DFT results

[DFT-r2SCAN] ordered Zn0.5Cd0.5Ti2O5 (space group Amm2): cell volume per atom = 14 Å3/atom